amorphous InGaZnO4, Ga atom (bonded to 5 O; 3.02 Å from the defect) at an O vacancy holding two H (charge +2; as one H on metal and a hydroxyl; the missing O was bonded to 2 Ga and 1 Zn; nearest metals Ga at 1.8 Å, Ga at 1.9 Å, Zn at 2.5 Å, Zn at 3.9 Å and Ga at 3.9 Å) | LAK on r2SCAN geometries (remark: such values missed their lab check; a learned potential made the glass) | ⁷¹Ga quadrupole coupling constant (C_Q) 13.1 MHz
β-Si3N4 (space group P63/m), Na on Si's site, charge -3 | HSE06 (partly with r2SCAN force constants) + T-matrix (remark: not checked against measurements; the defect's scattering is probably a little low; a weak resonance can come from the cell's size; this method makes the pure crystal's conductivity far too high) | resonance frequency for phonon scattering 3.9 THz
the gas-phase dissociative ionization e⁻ + Si(allyl)Me3 → SiMe3 + allyl⁺ + 2 e⁻ | ωB97M-V//ωB97X-D3(BJ) (remark: not checked against measurements) | thermochemical threshold at 0 K 11.35 eV
bare Ru(0001), C atom (in C6H14N; bonded to H, N and 2 C; one of 2 alike) of the adsorbed product of the step SiH3(NiPr2) → SiH3* + NiPr2*, coverage 0.99 per nm² | r2SCAN ΔSCF on r2SCAN+rVV10 geometries (remark: not checked against measurements; the product may have lower forms) | core-level C 1s binding-energy shift (relative to C bonded to H, N and 2 C in gaseous SiH3(NiPr2), after adding the adsorbate-free surface's work function) -1.11 eV | initial-state part of the C 1s shift (relative to C bonded to H, N and 2 C in gaseous SiH3(NiPr2), after adding the adsorbate-free surface's work function) 1.47 eV | final-state (screening) part of the C 1s shift (relative to C bonded to H, N and 2 C in gaseous SiH3(NiPr2), after adding the adsorbate-free surface's work function) -2.58 eV
EI fragmentation TaCl$_2$(OH) + e⁻ → [OH]⁺ + TaCl$_2$ + 2e⁻ (gas phase) | r2SCAN-D4//ωB97X-D3(BJ) (remark: not checked against measurements; a ground state's spin is unsure) | thermochemical threshold at 0 K 18.38 eV
gaseous CHFBr2, name: dibromofluoromethane | ωB97X-D3(BJ) | Hirshfeld charge of the carbon atom 0.04 e | Hirshfeld charge of the hydrogen atom 0.07 e | Hirshfeld charge of the fluorine atom -0.08 e | partial charge per Br atom (Hirshfeld) -0.02 e
ZnO in the wurtzite structure, (0001) epitaxial film, in-plane biaxial strain 0% | r2SCAN+rVV10 (remark: not checked against measurements) | kt2 (electromechanical coupling) 8.6 %
bare α-Al2O3(0001), reaction SiMe3(NMe2) → SiMe3* + NMe2* (dissociative adsorption), 1.37 nm² cell | ωB97M-V//r2SCAN+rVV10 (remark: r2SCAN+rVV10 missed its lab check on barriers) | energy barrier measured from the adsorbed state 1.82 eV | E$_{TS}$ relative to separated reactants -0.62 eV | activation energy of the reverse reaction 0.80 eV
gas-phase dissociation GeH3(OMe) → GeH2(OMe) + H | PBE0-D3(BJ)//ωB97X-D3(BJ) (remark: not checked against measurements) | BDE at 0 K 3.37 eV
LaTe$_2$ (lanthanum ditelluride) (space group Pma2, No. 28), lattice parameters b < a < c | DFT-r2SCAN (remark: without dispersion, so weakly bound layers or chains may lie too far apart) | unit cell dimension a 9.239 Å | b lattice parameter 4.576 Å | lattice parameter c 9.258 Å
zinc-blende aluminum arsenide (space group F-43m, No. 216), $\mathrm{C_{As}}$ defect, best-case growth conditions for incorporation, μ_C = 0 eV and μ_As = -0.87 eV with the elemental standard states as zero | r2SCAN with HSE06 band edges (remark: not checked against measurements) | charge-state -1 formation energy (E$_F$ at the VB maximum) 2.19 eV | defect formation energy with E$_F$ halfway between the VBM and CBM 1.14 eV
subsurface interstitial H under the Al/Sc-terminated Al3Sc(111) surface, the most weakly bound atom of an adsorbed layer of 10.3 H atoms/nm² (9 per cell), with the others left on the surface, most stable site up to 2.15 Å deep | rev-vdW-DF2 | frequency ν of the softest of the three localized H modes with the host held fixed 917 cm^-1 | second lowest of the three H normal-mode frequencies in a rigid host 962 cm^-1 | highest of the three H normal-mode frequencies in a rigid host 1526 cm^-1
clean (111) facet of Cu, reaction 2 CH3SO3* → C2H6SO3* + SO3* at a full inhibitor layer of methanesulfonic acid (bound by MeSO3H → CH3SO3* + ½ H2; 5.4 per nm²), lateral cell area: 1.48 nm² | r2SCAN+rVV10 | d$_{TS}$(S–C) of the bond cleaved in the reaction 2.46 Å | lower bound on ν$_{imag}$ of the transition state 530 cm^-1
hcp Ru(0001) / Sc-terminated CrB-type ScSi(010) junction, bottom-to-top order, commensurate at 9:4 surface unit cells, ≤2.1% strain, close-packed directions aligned | DFT-r2SCAN (remark: an idealized interface; a lower structure may exist) | Ru–ScSi interlayer spacing (Ru bottom, ScSi top) 2.15 Å | minimum Ru–Si distance across the lower Ru/upper ScSi interface 2.44 Å | minimum Ru–Sc distance across the lower Ru/upper ScSi interface 2.45 Å
perovskite modification of SrHfO$_3$, biaxially strained (110) film, ε = +2%, Pnma structure, a$_{pc}$ ≤ b$_{pc}$, single domain, clamped (constant strain), T = 0 K | DFT (LDA) (remark: not checked against measurements) | effective out-of-plane k value over ±1 MV/cm 27.5 | electric-field-induced polarisation normal to the film plane at 1 MV/cm 2.35 μC/cm2 | stored energy density at an out-of-plane field of 1 MV/cm 1.18 J/cm³
beta-silicon carbide, $\mathrm{V_{C}}$–$\mathrm{V_{Si}}$ pair, 3C polytype, charge -1, spin 1/2, about Cs symmetry, nucleus: C with 4 Si at 1.88 to 1.91 Å, 2.94 Å from the atom with the most spin, mean of 2 alike | DFT-HSE06 | smallest-magnitude principal value of the ¹³C hyperfine tensor 12.9 MHz | ¹³C hyperfine principal value A$_2$ (intermediate in magnitude) 13.0 MHz | largest-magnitude principal component of the carbon-13 HFC tensor 24.1 MHz | core-polarization contribution to the ¹³C isotropic hyperfine coupling constant -3.57 MHz